DFT results

When V2SnO6 in P-31m (no spin) is calculated with WC (remark: doubtful: it includes the strain energy of another functional's geometry), the energy relative to the ferromagnetic start is 49.57 meV per V atom.